First-principles data

We ran HISS on interstitial H near the interface of nitrided SiO2 on 4H-SiC(11-20) (1.5 Å into the 4H-SiC from interface 2, bonded to 1 N at charge +1, bonded to 2 Si at charge -1) (remark: one site in one model; shallow levels aren't counted; its depth differs with its charge) and found that its equilibrium defect charge at E$_F$ − E$_V$ = 0, referenced to the 4H-SiC valence band is 1 e and its q at E$_F$ = E$_{CBM}$ (4H-SiC) is -1 e.